Simulation summary

Crystal	System	Functional	Remark	Result
amorphous Si<sub>3</sub>N<sub>4</sub> functionalized with fluorine at 4.3 atoms/nm² and NH at 4.3 groups/nm²	tricarbonyl(2,3-dimethylbutadiene)ruthenium adsorbed, 1.16 nm² supercell, gas pressure 10 Pa	transition-state theory on r2SCAN+rVV10	not checked against measurements; one patch of a glass that a learned potential made; the slab has a lower form	base-10 logarithm of the equilibrium fractional coverage of the intact adsorbate at 250 °C, without reactions -7.2
hexagonal La<sub>2</sub>O<sub>3</sub>(0001) surface with a hydroxyl density of 10.0 OH/nm²	HfCl4 adsorbed on a full inhibitor layer of butanethiol (bound by BuSH + OH* → C4H9S* + H2O; 5.8 per nm²), less one molecule per cell,, simulation cell cross-section 1.20 nm²	transition-state theory on r2SCAN+rVV10	not checked against measurements; the slab has a lower form; the surface has many forms, and lower ones may exist; with estimated vibrations	Arrhenius activation energy for molecular desorption (250 °C) 0.45 eV; log10 A (s⁻¹), molecular desorption, 250 °C 16.5; log10(k<sub>des</sub>/s⁻¹) for molecular desorption at 150 °C 11.1; log10(k<sub>des</sub>/s⁻¹) for molecular desorption at 250 °C 12.2; log10(k<sub>des</sub>/s⁻¹) for molecular desorption at 350 °C 12.9
clean W(110)	reaction [C5H14NSi]* + Si(OH)(OtBu)3 → OH* + [C5H14NSi]Si(OtBu)3* (Si(OH)(OtBu)3 = tris(tert-butoxy)(hydroxy)silane) at a full inhibitor layer of (dimethylamino)trimethylsilane (bound by SiMe3(NMe2) → SiC5H14N* + ½ H2; 2.0 per nm²), simulation cell cross-section 1.48 nm²	optB88-vdW//r2SCAN+rVV10	not checked against measurements; from a constrained structure, not a true saddle	TS energy relative to separated reactants 3.45 eV; transition-state energy relative to the adsorbed state 4.57 eV
amorphous HfO<sub>2</sub> with 6.7 OH/nm²	reaction O-H* + Hf(NMe2)4 → O-Hf(NMe2)3* + HNMe2 (Hf(NMe2)4 = tetrakis(dimethylamido)hafnium) at a full inhibitor layer of benzoic acid (bound by PhCOOH + OH* → C7H5O2* + H2O; 5.0 per nm²), 1.19 nm² supercell, gas pressure 10 Pa	transition-state theory on r2SCAN+rVV10	not checked against measurements; from a constrained structure, not a true saddle; one patch of a glass that a learned potential made; with estimated vibrations	log10 of the pre-exponential factor for the reaction from the adsorbed state in s⁻¹ at 250 °C 9.9; log10 of the rate constant from the adsorbed state in s⁻¹ at 250 °C -74.4
amorphous Al<sub>2</sub>O<sub>3</sub> with 7.2 OH/nm²	MoCl5 adsorbed on a full inhibitor layer of (dimethylamino)dimethyl(3,3,3-trifluoropropyl)silane (bound by SiMe2(C2H4CF3)(NMe2) + H* → SiC5H10F3* + C2H7N; 1.8 per nm²), simulation cell cross-section 1.11 nm²	transition-state theory on HSE06-D3(BJ)//r2SCAN+rVV10	not checked against measurements; one patch of a glass that a learned potential made; the slab has a lower form; with estimated vibrations	log10(k<sub>des</sub>/s⁻¹) for molecular desorption at 250 °C 11.2; log10(k<sub>des</sub>/s⁻¹) for molecular desorption at 400 °C 13.1
native cobalt oxide, modelled as wurtzite CoO(0001) with 5.7 bridging OH/nm²	reaction Ru(acac)2(CO)2 → Ru(acac)(CO)2* + acac* (Ru(acac)2(CO)2 = bis(acetylacetonato)dicarbonylruthenium), simulation cell cross-section 1.40 nm²	rev-vdW-DF2//r2SCAN+rVV10	r2SCAN+rVV10 missed its lab check on barriers; a lower path may exist; a lower, reacted state exists; this method nearly closes the oxide's gap	transition-state energy relative to the adsorbed state 1.29 eV
methylated amorphous SiO2 (a model of SiOCH), with 2.8 Si-CH3 and 1.4 OH per nm², carrying the product of O-H* + Ru(dmpd)2 → O-Ru(dmpd)* + Hdmpd	reaction Ru(dmpd)* + H2 → RuH(dmpd)* + H* (with that H on an atom that held the fragment), simulation cell cross-section 1.45 nm²	HSE06-D3(BJ)//r2SCAN+rVV10	not checked against measurements; one patch of a glass that a learned potential made; the precursor's own reaction is doubtful; the slab may have a lower form	transition-state energy relative to the adsorbed state 0.98 eV; TS energy relative to separated reactants 0.44 eV; reaction energy with the products still adsorbed, referenced to the separated reactants 0.31 eV
clean Mo(110)	reaction MoCl5 → MoCl4* + Cl* at a full inhibitor layer of butyltrihydroxysilane (bound by Si(nBu)(OH)3 → SiC4H11O3* + ½ H2; 5.2 per nm²), simulation cell cross-section 1.54 nm²	optB88-vdW//r2SCAN+rVV10	not checked against measurements; includes a rearrangement of the surface; the inhibitors move aside, over an unknown barrier; the reference layer relaxed to a lower form; the top may be a constrained point on the way into the layer	TS energy relative to separated reactants 1.75 eV